Relaxed structures from a DFT study of these cases:
- the Cl-O pair (Cl off-centre on a vacant Ru site and interstitial O) in Ru (P63/mmc); 96-site supercell
- Cl off-centre on a vacant Ru site in Ru (P63/mmc); 96-site supercell
- interstitial O in Ru (P63/mmc); 96-site supercell

They can include metastable forms, forms that only their symmetry keeps from distorting, and reference structures, such as a clean host or a free molecule. Many lattices were held, and may come from another functional. Learned potentials proposed many of the starting structures, and made any amorphous part.

A supercell with Cl in place of Ru and interstitial O (1 Cl, 1 O and 95 Ru atoms), relaxed in r2SCAN:
97
Lattice="10.8325 0 0 -5.4162 9.3812 0 0 0 12.8055" pbc="T T T"
Cl 0 1.564 0.253
Ru 2.787 1.565 1.066
Ru 5.416 1.555 1.067
Ru 8.046 1.565 1.066
Ru 4.061 3.908 1.067
Ru 6.772 3.908 1.067
Ru -1.395 3.976 1.066
Ru 1.395 3.976 1.066
Ru 0 6.243 1.068
Ru -2.7 6.259 1.067
Ru 2.7 6.259 1.067
Ru 5.416 6.256 1.067
Ru -4.024 8.53 1.066
Ru 4.024 8.53 1.066
Ru -1.363 8.605 1.068
Ru 1.363 8.605 1.068
O 0 1.564 2.43
Ru 4.066 0.784 3.214
Ru 6.766 0.784 3.214
Ru 2.716 3.132 3.196
Ru 5.416 3.129 3.206
Ru 8.116 3.132 3.196
Ru -1.358 5.475 3.214
Ru 1.358 5.475 3.214
Ru 4.064 5.471 3.206
Ru 6.768 5.471 3.206
Ru -2.708 7.813 3.214
Ru 0 7.818 3.2
Ru 2.708 7.813 3.214
Ru 5.416 7.808 3.196
Ru 1.472 0.714 3.289
Ru 9.36 0.714 3.289
Ru 0 3.263 3.289
Ru 5.416 1.565 5.341
Ru 4.063 3.909 5.34
Ru 6.77 3.909 5.34
Ru -2.71 6.253 5.341
Ru 0 6.259 5.341
Ru 2.71 6.253 5.341
Ru 5.416 6.253 5.34
Ru -1.35 8.597 5.341
Ru 1.35 8.597 5.341
Ru 0 1.564 5.367
Ru 2.727 1.569 5.355
Ru 8.106 1.569 5.355
Ru -1.368 3.922 5.355
Ru 1.368 3.922 5.355
Ru -4.058 8.58 5.355
Ru 4.058 8.58 5.355
Ru 1.362 0.777 7.47
Ru 4.068 0.779 7.47
Ru 6.765 0.779 7.47
Ru 9.47 0.777 7.47
Ru 0 3.137 7.47
Ru 2.715 3.131 7.471
Ru 5.416 3.131 7.469
Ru 8.118 3.131 7.471
Ru -1.354 5.478 7.47
Ru 1.354 5.478 7.47
Ru 4.066 5.47 7.469
Ru 6.767 5.47 7.469
Ru -2.703 7.814 7.47
Ru 0 7.818 7.471
Ru 2.703 7.814 7.47
Ru 5.416 7.81 7.471
Ru 0 1.564 9.587
Ru 2.726 1.57 9.583
Ru 5.416 1.566 9.595
Ru 8.107 1.57 9.583
Ru -1.369 3.921 9.583
Ru 1.369 3.921 9.583
Ru 4.063 3.909 9.601
Ru 6.769 3.909 9.601
Ru -2.71 6.253 9.595
Ru 0 6.26 9.601
Ru 2.71 6.253 9.595
Ru 5.416 6.253 9.601
Ru -4.059 8.581 9.583
Ru -1.349 8.597 9.601
Ru 1.349 8.597 9.601
Ru 4.059 8.581 9.583
Ru 1.472 0.713 11.656
Ru 9.36 0.713 11.656
Ru 4.071 0.783 11.724
Ru 6.761 0.783 11.724
Ru 2.717 3.132 11.74
Ru 5.416 3.127 11.734
Ru 8.116 3.132 11.74
Ru 0 3.264 11.656
Ru -1.36 5.479 11.724
Ru 1.36 5.479 11.724
Ru 4.062 5.472 11.734
Ru 6.77 5.472 11.734
Ru -2.705 7.809 11.724
Ru 0 7.818 11.741
Ru 2.705 7.809 11.724
Ru 5.416 7.808 11.74

A supercell with Cl in place of Ru and interstitial O (1 Cl, 1 O and 95 Ru atoms), relaxed in r2SCAN:
97
Lattice="10.8325 0 0 -5.4162 9.3812 0 0 0 12.8055" pbc="T T T"
O 5.416 7.881 0.439
Cl 0 1.521 0.476
Ru 2.764 1.568 1.089
Ru 5.416 1.56 1.061
Ru 8.068 1.568 1.089
Ru 4.055 3.922 1.072
Ru 6.777 3.922 1.072
Ru -1.391 3.958 1.085
Ru 1.391 3.958 1.085
Ru -2.691 6.251 1.071
Ru 0 6.253 1.069
Ru 2.691 6.251 1.071
Ru -1.337 8.587 1.075
Ru 1.337 8.587 1.075
Ru 5.416 6.1 1.186
Ru -3.868 8.671 1.229
Ru 3.868 8.671 1.229
Ru 4.077 0.783 3.219
Ru 6.755 0.783 3.219
Ru 0 3.113 3.232
Ru 2.704 3.121 3.198
Ru 5.416 3.123 3.215
Ru 8.129 3.121 3.198
Ru -1.354 5.472 3.221
Ru 1.354 5.472 3.221
Ru 4.044 5.458 3.237
Ru 6.789 5.458 3.237
Ru -2.668 7.795 3.249
Ru 0 7.813 3.213
Ru 2.668 7.795 3.249
Ru 5.416 7.831 3.242
Ru 1.364 0.814 3.271
Ru 9.468 0.814 3.271
Ru 0 1.567 5.329
Ru 2.719 1.563 5.345
Ru 5.416 1.562 5.35
Ru 8.114 1.563 5.345
Ru -1.351 3.906 5.339
Ru 1.351 3.906 5.339
Ru 4.062 3.9 5.339
Ru 6.771 3.9 5.339
Ru -2.703 6.242 5.35
Ru 0 6.247 5.34
Ru 2.703 6.242 5.35
Ru 5.416 6.244 5.337
Ru -4.052 8.598 5.345
Ru -1.345 8.6 5.343
Ru 1.345 8.6 5.343
Ru 4.053 8.598 5.345
Ru 5.416 7.815 7.446
Ru 1.36 0.79 7.453
Ru 4.067 0.78 7.481
Ru 6.765 0.78 7.481
Ru 9.473 0.79 7.453
Ru 0 3.133 7.466
Ru 2.708 3.127 7.452
Ru 5.416 3.126 7.478
Ru 8.124 3.127 7.452
Ru -1.35 5.468 7.472
Ru 1.35 5.468 7.472
Ru 4.053 5.461 7.458
Ru 6.779 5.461 7.458
Ru -2.692 7.808 7.46
Ru 0 7.813 7.47
Ru 2.692 7.808 7.46
Ru 5.416 6.188 9.521
Ru -4.005 8.627 9.518
Ru 4.005 8.627 9.518
Ru 0 1.57 9.567
Ru 2.717 1.571 9.59
Ru 5.416 1.567 9.609
Ru 8.116 1.571 9.59
Ru -1.359 3.912 9.605
Ru 1.359 3.912 9.605
Ru 4.057 3.911 9.596
Ru 6.776 3.911 9.596
Ru -2.701 6.25 9.591
Ru 2.701 6.25 9.591
Ru 0 6.254 9.608
Ru -1.349 8.596 9.598
Ru 1.349 8.596 9.598
Ru 5.416 7.817 11.363
Ru 1.446 0.746 11.663
Ru 9.387 0.746 11.663
Ru 4.062 0.783 11.732
Ru 6.771 0.783 11.732
Ru 2.72 3.129 11.746
Ru 5.416 3.139 11.736
Ru 8.113 3.129 11.746
Ru 0 3.198 11.712
Ru -1.358 5.476 11.736
Ru 1.358 5.476 11.736
Ru 4.065 5.471 11.714
Ru 6.767 5.471 11.714
Ru -2.708 7.829 11.716
Ru 0 7.82 11.733
Ru 2.708 7.829 11.716

A supercell with Cl in place of Ru and interstitial O (1 Cl, 1 O and 95 Ru atoms), relaxed in r2SCAN:
97
Lattice="10.8325 0 0 -5.4162 9.3812 0 0 0 12.8055" pbc="T T T"
Cl 0.019 1.553 0.562
Ru 2.854 1.604 0.991
Ru -4.024 8.453 0.991
Ru 5.445 1.55 1.063
Ru 8.073 1.559 1.091
Ru 4.071 3.908 1.067
Ru 6.777 3.905 1.08
Ru -1.376 3.955 1.091
Ru 1.401 3.968 1.083
Ru -2.682 6.236 1.063
Ru 0.007 6.249 1.074
Ru 5.421 6.247 1.067
Ru 2.708 6.254 1.072
Ru 4.034 8.529 1.083
Ru -1.347 8.595 1.068
Ru 1.362 8.596 1.074
Ru 1.09 0.934 2.624
Ru 4.073 0.79 3.185
Ru 6.743 0.788 3.222
Ru 9.407 0.775 3.239
Ru 2.708 3.122 3.176
Ru 5.409 3.129 3.215
Ru 8.131 3.123 3.209
Ru -0.029 3.192 3.239
Ru -1.373 5.493 3.222
Ru 1.351 5.478 3.217
Ru 4.063 5.472 3.216
Ru 6.766 5.477 3.215
Ru -2.71 7.805 3.185
Ru -0.004 7.82 3.208
Ru 2.702 7.817 3.217
Ru 5.42 7.821 3.176
O 1.367 0.775 4.49
Ru 4.05 3.914 5.342
Ru 6.766 3.911 5.343
Ru -0.007 6.257 5.342
Ru 2.705 6.256 5.344
Ru 5.406 6.262 5.342
Ru -1.354 8.599 5.333
Ru 1.348 8.604 5.342
Ru -0.116 1.631 5.418
Ru 2.827 1.636 5.417
Ru 5.41 1.564 5.35
Ru 8.113 1.563 5.354
Ru -1.359 3.918 5.354
Ru 1.351 3.921 5.352
Ru -2.712 6.259 5.35
Ru -4.066 8.46 5.417
Ru 4.05 8.596 5.352
Ru 1.357 0.78 7.501
Ru 4.077 0.776 7.488
Ru 6.77 0.782 7.481
Ru 9.457 0.774 7.493
Ru -0.004 3.149 7.493
Ru 2.709 3.145 7.486
Ru 5.42 3.133 7.48
Ru 8.117 3.131 7.482
Ru -1.354 5.472 7.481
Ru 1.353 5.476 7.483
Ru 4.063 5.472 7.476
Ru 6.767 5.466 7.48
Ru -2.695 7.807 7.488
Ru -0.002 7.819 7.477
Ru 2.705 7.817 7.483
Ru 5.401 7.808 7.486
Ru 0.003 1.562 9.606
Ru 2.728 1.566 9.603
Ru 5.429 1.564 9.602
Ru 8.124 1.564 9.613
Ru -1.354 3.909 9.613
Ru 1.36 3.915 9.613
Ru 4.071 3.91 9.607
Ru 6.778 3.904 9.612
Ru -2.702 6.243 9.602
Ru 5.42 6.246 9.607
Ru 0.006 6.256 9.606
Ru 2.712 6.252 9.601
Ru -4.054 8.581 9.603
Ru -1.343 8.593 9.603
Ru 1.355 8.593 9.606
Ru 4.06 8.591 9.613
Ru 1.424 0.741 11.714
Ru 9.432 0.739 11.71
Ru 4.097 0.771 11.711
Ru 6.783 0.776 11.733
Ru 2.726 3.144 11.721
Ru 5.429 3.124 11.741
Ru 0.014 3.189 11.71
Ru -1.343 5.464 11.733
Ru 1.365 5.473 11.736
Ru 4.07 5.468 11.735
Ru 6.78 5.463 11.741
Ru -2.681 7.793 11.711
Ru 0.009 7.812 11.739
Ru 2.713 7.807 11.736
Ru 5.411 7.794 11.721
Ru 8.132 3.123 11.761

A supercell with Cl in place of Ru and interstitial O (1 Cl, 1 O and 95 Ru atoms), relaxed in r2SCAN:
97
Lattice="10.8325 0 0 -5.4162 9.3812 0 0 0 12.8055" pbc="T T T"
Cl 0 1.831 0.511
Ru 5.416 6.22 1.039
Ru -3.927 8.52 1.041
Ru 3.927 8.52 1.041
Ru 5.416 1.547 1.067
Ru 2.798 1.58 1.059
Ru 8.035 1.58 1.059
Ru -1.387 3.948 1.077
Ru 1.387 3.948 1.077
Ru 4.059 3.912 1.074
Ru 6.774 3.912 1.074
Ru 0 6.246 1.069
Ru -2.698 6.25 1.063
Ru 2.698 6.25 1.063
Ru -1.362 8.59 1.066
Ru 1.362 8.59 1.066
O 0 0.048 2.138
Ru 4.057 0.781 3.217
Ru 6.775 0.781 3.217
Ru 0 3.135 3.242
Ru 2.702 3.108 3.202
Ru 5.416 3.128 3.212
Ru 8.131 3.108 3.202
Ru -1.362 5.466 3.21
Ru 1.363 5.466 3.21
Ru 4.072 5.482 3.206
Ru 6.76 5.482 3.206
Ru 5.416 7.706 3.219
Ru -2.669 7.79 3.232
Ru 0 7.821 3.203
Ru 2.669 7.79 3.232
Ru 1.495 0.842 3.267
Ru 9.338 0.842 3.267
Ru 0 1.561 5.332
Ru 5.416 1.564 5.344
Ru -1.354 3.909 5.34
Ru 1.354 3.909 5.34
Ru 4.061 3.912 5.337
Ru 6.771 3.912 5.337
Ru -2.706 6.25 5.348
Ru 2.706 6.25 5.348
Ru 0 6.252 5.327
Ru -1.348 8.596 5.345
Ru 1.348 8.596 5.345
Ru 2.726 1.571 5.365
Ru 8.106 1.571 5.365
Ru 5.416 6.248 5.351
Ru -4.057 8.593 5.351
Ru 4.057 8.593 5.351
Ru 1.358 0.78 7.467
Ru 4.069 0.781 7.475
Ru 6.764 0.781 7.475
Ru 9.475 0.78 7.467
Ru 0 3.131 7.459
Ru 2.712 3.132 7.464
Ru 5.416 3.132 7.469
Ru 8.121 3.132 7.464
Ru -1.352 5.478 7.471
Ru 1.352 5.478 7.471
Ru 4.063 5.47 7.476
Ru 6.769 5.47 7.476
Ru -2.704 7.818 7.471
Ru 0 7.815 7.471
Ru 2.705 7.818 7.471
Ru 5.416 7.82 7.462
Ru 0 1.564 9.586
Ru 2.713 1.569 9.601
Ru 5.416 1.572 9.598
Ru 8.12 1.569 9.601
Ru -1.37 3.925 9.579
Ru 1.37 3.925 9.579
Ru 4.065 3.907 9.6
Ru 6.768 3.907 9.6
Ru -2.708 6.26 9.597
Ru 0 6.263 9.599
Ru 2.708 6.26 9.597
Ru 5.416 6.26 9.604
Ru -4.063 8.6 9.602
Ru -1.349 8.599 9.601
Ru 1.349 8.599 9.601
Ru 4.063 8.6 9.602
Ru 0 3.249 11.633
Ru 1.404 0.761 11.722
Ru 4.069 0.783 11.722
Ru 6.763 0.783 11.722
Ru 9.428 0.761 11.722
Ru 2.72 3.133 11.735
Ru 5.416 3.131 11.739
Ru 8.113 3.133 11.735
Ru -1.359 5.482 11.724
Ru 1.359 5.482 11.724
Ru 4.061 5.469 11.729
Ru 6.771 5.469 11.729
Ru -2.704 7.818 11.721
Ru 0 7.817 11.734
Ru 2.704 7.818 11.721
Ru 5.416 7.818 11.731

A supercell with Cl in place of Ru and interstitial O (1 Cl, 1 O and 95 Ru atoms), relaxed in r2SCAN:
97
Lattice="10.8325 0 0 -5.4162 9.3812 0 0 0 12.8055" pbc="T T T"
Cl -0.588 1.903 0.768
Ru 2.839 1.644 0.946
Ru -4.066 8.446 0.946
Ru 8.036 1.526 1.081
Ru 5.417 1.552 1.07
Ru 4.062 3.903 1.064
Ru 6.762 3.914 1.074
Ru -1.366 4.004 1.081
Ru 1.415 3.974 1.073
Ru -2.698 6.259 1.07
Ru -0.009 6.256 1.07
Ru 2.7 6.259 1.066
Ru 5.421 6.257 1.064
Ru 4.036 8.514 1.073
Ru -1.347 8.595 1.059
Ru 1.348 8.607 1.07
O 1.239 0.848 1.58
Ru 4.061 0.787 3.219
Ru 6.754 0.786 3.215
Ru 2.707 3.135 3.216
Ru 5.41 3.127 3.203
Ru 8.133 3.122 3.211
Ru -1.365 5.484 3.215
Ru 1.35 5.478 3.209
Ru 4.063 5.472 3.206
Ru 6.767 5.478 3.203
Ru -2.714 7.816 3.219
Ru -0.006 7.821 3.203
Ru 2.701 7.818 3.209
Ru 5.409 7.815 3.216
Ru 9.463 0.766 3.27
Ru 0.006 3.149 3.27
Ru 1.342 0.789 3.467
Ru 5.41 1.564 5.339
Ru 8.113 1.565 5.348
Ru -1.361 3.918 5.348
Ru 1.351 3.92 5.341
Ru 4.056 3.913 5.339
Ru 6.769 3.909 5.331
Ru -2.711 6.259 5.339
Ru -0.004 6.26 5.336
Ru 2.705 6.256 5.337
Ru 5.409 6.257 5.339
Ru -1.352 8.599 5.338
Ru 1.347 8.6 5.336
Ru 4.051 8.597 5.341
Ru -0.038 1.585 5.386
Ru 2.742 1.588 5.383
Ru -4.067 8.558 5.383
Ru 1.352 0.783 7.472
Ru 4.07 0.779 7.469
Ru 6.767 0.782 7.471
Ru 9.469 0.775 7.477
Ru 0.001 3.138 7.477
Ru 2.706 3.137 7.474
Ru 5.416 3.131 7.462
Ru 8.122 3.129 7.459
Ru -1.356 5.475 7.471
Ru 1.354 5.478 7.472
Ru 4.06 5.474 7.471
Ru 6.767 5.47 7.462
Ru -2.702 7.812 7.469
Ru 0 7.818 7.471
Ru 2.703 7.815 7.472
Ru 5.406 7.815 7.474
Ru 0.006 1.56 9.603
Ru 2.721 1.569 9.589
Ru 5.422 1.567 9.592
Ru 8.118 1.566 9.593
Ru -1.36 3.913 9.593
Ru 1.36 3.917 9.601
Ru 4.069 3.908 9.599
Ru 6.775 3.906 9.593
Ru -2.708 6.248 9.592
Ru 5.42 6.249 9.599
Ru 0.001 6.256 9.602
Ru 2.708 6.254 9.6
Ru -4.06 8.585 9.589
Ru -1.346 8.595 9.592
Ru 1.353 8.598 9.602
Ru 4.059 8.59 9.601
Ru 9.459 0.741 11.703
Ru 1.395 0.758 11.652
Ru 4.094 0.776 11.708
Ru 6.763 0.78 11.72
Ru 2.715 3.146 11.708
Ru 5.426 3.128 11.73
Ru 8.11 3.135 11.717
Ru 0.026 3.164 11.703
Ru -1.356 5.479 11.72
Ru 1.354 5.471 11.723
Ru 4.066 5.47 11.728
Ru 6.774 5.464 11.73
Ru -2.688 7.793 11.708
Ru 0.004 7.815 11.726
Ru 2.709 7.818 11.723
Ru 5.403 7.802 11.708
